Compound & Symmetry & Method & Remark & GeSiN2O–ZrSiN2O mixing energy (Cm endmembers as reference) [meV atom⁻¹] \\
\hline
ZrGeSi2N4O2 & P1, no. 1 & SCAN & doubtful: it includes the strain energy of another functional's geometry & 23.24 \\